{"formula": "trigonal LiCu2NbS4", "sg": "No. 144", "xc": "HSE06", "calculated least direct gap [eV]": 2.96}
{"formula": "triclinic Y7Te8I5", "sg": "No. 1", "xc": "r2SCAN+rVV10", "net moment [μB per atom]": 0.00}